First-principles data

* Rb2AuGaH6 (#8): r²SCAN electrons per atom (filled shells, Ga 4p) 2.2, band centre from the valence band top (filled shells, Ga 4p) -1.62 eV, electrons per atom (filled shells, H 1s) 1.2, band centre from the valence band top (filled shells, H 1s) -2.09 eV
* YPd6Cu6 (#71): r²SCAN electrons per atom (filled shells, Y 4d) 1.9, band centre from the Fermi level (filled shells, Y 4d) -3.11 eV, electrons per atom (filled shells, Pd 4d) 9.4, band centre from the Fermi level (filled shells, Pd 4d) -2.76 eV, electrons per atom (filled shells, Cu 3d) 9.8, band centre from the Fermi level (filled shells, Cu 3d) -2.70 eV